DFT results

| compound | symmetry | case | theory | remark | result |
|---|---|---|---|---|---|
| AgBiSCl2 | Cmcm, #63 | - | HSE06 | - | computed direct band gap 2.05 eV; density 5.62 g/cm^3; decomposition energy ΔE_d (compound minus competing phases) -18 meV per atom |
| KAuHg2H2 | Immm, #71 | - | derived from G0W0 from r2SCAN (with r2SCAN's spin-orbit coupling added) | - | computed absolute deviation of the G0W0 bandgap with spin-orbit coupling from 1.7 eV 0.43 eV |
| CsRb3AgSb | Cmcm, #63 | - | r2SCAN | - | density 3.87 g/cm^3; decomposition energy ΔE_d (compound minus competing phases) 83 meV per atom; cohesive energy 1.66 eV per atom |
| Cs2MgH4 | I4/mmm, #139 | - | r2SCAN | - | ε_∞ (r2SCAN) 3.45 |
| Ca2Pt2Al | Immm, #71 | - | PBEsol | - | square-wire resistivity ρ (w = 8 nm, T = 300 K) 12.5 μΩ·cm |
| rutile TaO2 | P42/mnm | - | r2SCAN+rVV10 | - | heat of formation -2.85 eV per atom |
| Y2ScRuC4 | Immm, #71 | - | r2SCAN | - | heat of formation -0.45 eV per atom |
| KNbB2O6 | Cc, #9 | - | r2SCAN+rVV10 | - | average volume per atom 12.8 Å3/atom |
| RbKI3 | Cm | - | r2SCAN+rVV10 | - | energy width ΔE of the transparent range above the lowest plasmon resonance 2.05 eV; hyperbolic bandwidth 2.75 eV; CIELAB chroma C*_ab 3; CIELAB L* 67; red–green coordinate a* -1; b* 3 |
| CaMgC6P | P3m1, #156 | wavelength: 633, thickness: 10 | r2SCAN, for the best-conducting or the mean polarisation | - | lowest plasmon resonance energy (max-conductivity or avg. polarization) 1.90 eV |
| Ca2AgGa | Fm-3m, #225 | - | PBE | - | density 4.23 g/cm^3; decomposition energy ΔE_d (compound minus competing phases) 35 meV per atom; cohesive energy 2.61 eV per atom; total DOS at the Fermi energy 0.65 per eV per atom |
| LiBaCoH6 | R3m, #160 | - | r2SCAN | - | average volume per atom 11.7 Å3/atom |
| Sc2PbTe | P-6m2, #187 | - | PBEsol | - | electron-phonon resistivity at 300 K 52.7 μΩ·cm |
| LiCa2Pt | Fm-3m, #225 | - | r2SCAN, from the optical spectrum | - | plasma frequency of the Drude term 4.06 eV |
| Li2HfN2 | P-3m1, #164 | - | r2SCAN, of the electrons alone, at long wavelengths | - | optical refractive index 2.540; birefringence Δn 0.495 |
| Zr3Mo2Al3B | Cmcm, #63 | - | r2SCAN | the magnetic order is undecided | largest atom-resolved magnetic moment 0.43 μ_B; net magnetization 0.05 T; abs((N_↑ − N_↓)/(N_↑ + N_↓)) at E_F 16 %; energy gain of the FM state over the most stable alternative spin configuration 0.0 meV per magnetic atom |